First-principles data

trigonal Nb2VN3 (P-3m1, #164) (at 1.5 GPa) was studied in WC, where its density of states within about 0.2 eV of the Fermi level equals 0.597 states/eV per atom. Within PBEsol, La2ScAlO6 (I4/m) (+1.6% biaxial strain in the (001) plane) is found to have an energy relative to the unstrained cell of 5.507 meV/atom and a mean in-plane stress, positive in tension of 4.779 GPa. tetragonal Rh2NiAgAl12 (I4/mmm, #139) (at 4 GPa) was studied in PBEsol, where its calculated band gap equals 0.0 eV. Tl2MoO6 (P-31m) was studied in PBEsol (remark: doubtful), where its static dielectric constant equals 118. Within PBEsol, cubic Lu2Si2O7 (Fd-3m, #227) is found to have a bulk modulus of 244 GPa. trigonal HfSi3C4 (P3m1, #156) was studied in GFN1-xTB (tight binding) (remark: doubtful), where its mean electron effective mass equals 3.33 m_e. trigonal Zn3S2Se (P3m1, #156) was studied in GW (G0W0@LDA), where its calculated band gap equals 2.4 eV. rhombohedral InBSb2 (R3m, #160) was studied in LDA, where its density of states within about 0.2 eV of the Fermi level equals 0.215 states/eV per atom and its mean Fermi velocity equals 4.322 10⁵ m/s. Within MACE-MPA-0 (machine-learned potential), rhombohedral Hf2CN (R-3m, #166) ((0001)-plane biaxial strain: -1%) is found to have a volume of 12 Å³/atom. Within PET-OMat-S (machine-learned potential), tetragonal Co3Cu (I4/mmm, #139) ((110)-plane biaxial strain: -1.6%) is found to have a volume of 11 Å³/atom. ScInSn (F-43m) (on the lattice of ScAuSn) was studied in PET-MAD-S 1.6 (machine-learned potential), where its elastic constant C11 equals 90.77 GPa, its elastic constant C12 equals 118.6 GPa and its elastic constant C44 equals -14.78 GPa. trigonal ordered Sn0.25Si0.25Ge0.5 (P3m1, #156) (at 6 GPa) was studied in PBE, where its change in volume equals -8.369 %. Within PBEsol, hexagonal TaFeB (P-62m, #189) is found to have a volume of 11 Å³/atom. Within r²SCAN+rVV10, orthorhombic Li2BiSbS4 (Pmma, #51) (at 0.5 GPa) is found to have a volume of 20 Å³/atom. GaAlP2 (P3m1) (+3% uniaxial strain along [0001]) was studied in GFN1-xTB (tight binding), where its energy relative to the unstrained cell equals 7.820 meV/atom and its uniaxial stress, positive in tension equals 3.753 GPa. Within PBE, tetragonal SnAl2HfO6 (P4/mmm, #123) (at 4 GPa) is found to have a volume of 10 Å³/atom. hexagonal InCo2Sb (P-6m2, #187) was studied in PBE, where its net magnetic moment equals 0.4 μB/atom. Within PBE, trigonal MgSnN2 (P3m1, #156) ((11-20)-plane biaxial strain: +0.8%) is found to have a volume of 15 Å³/atom. In2CdF4 (I4/mmm) was studied in CHGNet 0.3.0 (machine-learned potential) (remark: without LO-TO splitting), where its highest zone-center phonon frequency equals 270 cm-1. Within PBE, NiAs-type SnCu (P63/mmc, #194) (-3% uniaxial strain parallel to [0001]) is found to have a density of states within about 0.2 eV of the Fermi level of 0.315 states/eV per atom and a mean Fermi velocity of 11.74 10⁵ m/s. trigonal WSSe (P-3m1, #164) ([1-100]–[11-20] shear strain: +1.5%) was studied in PBE+D3(BJ), where its static dielectric constant equals 13. Within PBE, orthorhombic HfZr2NbO8 (Pmm2, #25) ((001)-plane biaxial strain: +3.6%) is found to have a longest distance from O to its first shell of neighbours of 2.111 Å and a strain normal to the (001) plane of -1.309 %. orthorhombic ordered InTe0.25Se0.5S0.25 (Fmm2, #42) ((001)-plane biaxial strain: -1%) was studied in r2SCAN, where its energy relative to the unstrained cell equals 1.139 meV/atom and its mean in-plane stress, positive in tension equals -0.605 GPa. orthorhombic Rb2MnSnO3 (Pnma, #62) was studied in PBE+U, where its net magnetic moment equals 0.0 μB/atom. CaHgOS (P63mc) (+0.8% biaxial strain in the (0001) plane) was studied in SevenNet-0 (machine-learned potential), where its energy relative to the unstrained cell equals 0.957 meV/atom and its mean in-plane stress, positive in tension equals 0.923 GPa. Within SevenNet-l3i5 (machine-learned potential), hexagonal W2MoN3 (P-6m2, #187) is found to have a bulk modulus of 377 GPa. Within HSE06@PBE, a sheet of WMoSe4 is found to have a calculated band gap of 2.1 eV. monoclinic LuScSi2O7 (C2, #5) was studied in SevenNet-l3i5 (machine-learned potential), where its bulk modulus equals 153 GPa. Within MEAM (force field), tetragonal Fe4CoNi3 (P4mm, #99) is found to have a volume of 11 Å³/atom. hexagonal TiMoN2 (P-6m2, #187) was studied in PBE, where its density equals 7.286 g/cm³, its mean distance to the nearest neighbour equals 2.145 Å, its lattice constant a equals 2.893 Å, its lattice constant c equals 5.404 Å and its mean distance from the Ti site to its 6 nearest neighbours equals 2.155 Å. Within PBEsol, monoclinic Ru3AuAlB7 (Pm, #6) ((001)-plane biaxial strain: +2%) (remark: doubtful) is found to have an energy relative to the unstrained cell of 8.205 meV/atom. Within rigid-ion Morse (force field), GeSiO4 (P312) (remark: doubtful) is found to have a volume of 19 Å³/atom.